DFT results

PBEsol on HSE06 geometries predicts that Ga substituting for Al paired with Si substituting for Al in sapphire (Al₂O₃) (charge 0, spin 1/2, about C3 symmetry, nucleus: O with 4 Al at 1.86 to 2.00 Å, 3.09 Å from the atom with the most spin, mean of 3 alike) (remark: this charge is never the stable one) has an isotropic ¹⁷O hyperfine coupling a of -9.98 MHz, an axial ¹⁷O hyperfine coupling b (A∥ = a + 2b) of -0.53 MHz, a quadrupole coupling eQVzz/h of ¹⁷O of 2.10 MHz and a net spin on the atom (in its Voronoi cell) of 0.007 electrons.

r²SCAN on HSE06 geometries gives F substituting for O paired with Ta substituting for Hf in HfZrO₄ [Pc, #7] (polar orthorhombic phase, Hf and Zr in alternate (001) planes, charge -1, spin 1/2, on the O site with 2 Hf and 2 Zr at a mean 2.19 Å, about C1 symmetry, nucleus: O with 1 Hf at 2.09 Å, 1 Ta at 2.09 Å and 1 Zr at 2.13 Å, 2.09 Å from the atom with the most spin) (remark: this charge is never the stable one; in a test radical the isotropic part was over 25% off the all-electron value) an isotropic ¹⁷O hyperfine coupling a of -15.8 MHz and an axial ¹⁷O hyperfine coupling b (A∥ = a + 2b) of -5.99 MHz.

DD-PBE0 on HSE06 geometries predicts that S substituting for O paired with Ti substituting for Hf in monoclinic HfO₂ [P2₁/c, #14] (charge -1, spin 1/2, on the O site with 3 Hf at a mean 2.08 Å, about C1 symmetry, nucleus: O with 1 Ti at 1.91 Å and 2 Hf at 2.03 to 2.12 Å, 1.91 Å from the atom with the most spin) has an isotropic ¹⁷O hyperfine coupling a of 4.78 MHz, an axial ¹⁷O hyperfine coupling b (A∥ = a + 2b) of 0.35 MHz, a quadrupole coupling eQVzz/h of ¹⁷O of -0.86 MHz and a net spin on the atom (in its Voronoi cell) of -0.001 electrons.

DFT-HSE06 gives Zr substituting for Y paired with an interstitial H atom in cubic Y₂O₃ [Ia-3, #206] (charge -1, spin 1/2, on the Y site with 6 O at a mean 2.28 Å, about C1 symmetry, nucleus: O with 1 Zr at 2.17 Å and 3 Y at 2.25 to 2.32 Å, 2.17 Å from the atom with the most spin) an isotropic ¹⁷O hyperfine coupling a of -6.83 MHz, an axial ¹⁷O hyperfine coupling b (A∥ = a + 2b) of -3.31 MHz, a quadrupole coupling eQVzz/h of ¹⁷O of -0.80 MHz, a field-gradient asymmetry η of 0.50, a net spin on the atom (in its Voronoi cell) of 0.056 electrons and a net s spin on the atom (in its PAW sphere) of 0.001 electrons.

DD-PBE0 on HSE06 geometries predicts that Al on Ge's site next to Hf on Ge's site in alpha-quartz GeO2 [P3121] (charge 0, spin 1/2, about C1 symmetry, nucleus: O with 1 Ge at 1.74 Å and 1 Al at 1.75 Å, 2.46 Å from the atom with the most spin) (remark: HSE06, which gave the structure, may spread the hole too far) has an isotropic ¹⁷O hyperfine coupling a of -33.2 MHz, an axial ¹⁷O hyperfine coupling b (A∥ = a + 2b) of -34.4 MHz and a net spin on the atom (in its Voronoi cell) of 0.200 electrons.

DD-PBE0 on HSE06 geometries gives Rh substituting for Zr in m-ZrO₂ (charge 0, spin 1/2, about C1 symmetry, nucleus: O with 1 Rh at 2.07 Å and 3 Zr at 2.17 to 2.29 Å, 2.07 Å from the atom with the most spin) an isotropic ¹⁷O hyperfine coupling a of 0.23 MHz, an axial ¹⁷O hyperfine coupling b (A∥ = a + 2b) of -3.09 MHz, a quadrupole coupling eQVzz/h of ¹⁷O of -4.36 MHz and a net spin on the atom (in its Voronoi cell) of 0.012 electrons.

PBEsol on HSE06 geometries predicts that Na substituting for Mg paired with an interstitial H atom in MgO [Fm-3m, #225] (charge -1, spin 1/2, about C3v symmetry, nucleus: O with 1 H at 1.95 Å, 5 Mg at 1.98 to 2.17 Å and 1 Na at 2.30 Å, 1.95 Å from the atom with the most spin, mean of 3 alike) (remark: this charge is never the stable one) has an isotropic ¹⁷O hyperfine coupling a of -76.1 MHz, an axial ¹⁷O hyperfine coupling b (A∥ = a + 2b) of -17.9 MHz, a quadrupole coupling eQVzz/h of ¹⁷O of 1.19 MHz and a net spin on the atom (in its Voronoi cell) of 0.112 electrons.

DD-PBE0 on HSE06 geometries predicts that F substituting for O paired with a Si-on-Hf antisite in hafnon (HfSiO₄) (charge 0, spin 1/2, about C1 symmetry, nucleus: O with 2 Si at 1.66 to 1.74 Å and 1 Hf at 2.35 Å, 1.74 Å from the atom with the most spin) has an isotropic ¹⁷O hyperfine coupling a of -78.5 MHz, an axial ¹⁷O hyperfine coupling b (A∥ = a + 2b) of -8.24 MHz, a quadrupole coupling eQVzz/h of ¹⁷O of -5.00 MHz and a net spin on the atom (in its Voronoi cell) of 0.052 electrons.

DFT-HSE06 gives Ca on Ga's site next to a vacancy of O in beta-Ga2O3 [C2/m] (charge +2, spin 1/2, on the Ga site with 4 O at a mean 1.84 Å and the O site with 3 Ga at a mean 1.91 Å, about C1 symmetry, nucleus: O with 2 Ga at 1.90 to 2.06 Å and 1 Ca at 2.34 Å, with the most spin) an isotropic ¹⁷O hyperfine coupling a of -57.7 MHz, an axial ¹⁷O hyperfine coupling b (A∥ = a + 2b) of -125 MHz, a quadrupole coupling eQVzz/h of ¹⁷O of -12.5 MHz, a field-gradient asymmetry η of 0.46, a net spin on the atom (in its Voronoi cell) of 0.829 electrons and a net s spin on the atom (in its PAW sphere) of 0.013 electrons.

DFT-HSE06 predicts that N substituting for O paired with an interstitial Li atom in α-quartz SiO₂ (charge +1, spin 1/2, about C1 symmetry, nucleus: O with 2 Si at 1.61 to 1.62 Å, 2.65 Å from the atom with the most spin) has an isotropic ¹⁷O hyperfine coupling a of -10.4 MHz, an axial ¹⁷O hyperfine coupling b (A∥ = a + 2b) of -4.37 MHz, a quadrupole coupling eQVzz/h of ¹⁷O of -5.30 MHz, a field-gradient asymmetry η of 0.22, a net spin on the atom (in its Voronoi cell) of 0.023 electrons and a net s spin on the atom (in its PAW sphere) of 0.001 electrons.

PBEsol on HSE06 geometries predicts that F on O's site next to Mg on Ti's site in anatase TiO2 [I41/amd] (charge 0, spin 1/2, about C2v symmetry, nucleus: O with 2 Ti at 2.07 Å and 1 Mg at 2.17 Å, with the most spin) (remark: this charge is never the stable one) has an isotropic ¹⁷O hyperfine coupling a of -26.6 MHz, an axial ¹⁷O hyperfine coupling b (A∥ = a + 2b) of -103 MHz, a quadrupole coupling eQVzz/h of ¹⁷O of -11.1 MHz and a net spin on the atom (in its Voronoi cell) of 0.713 electrons.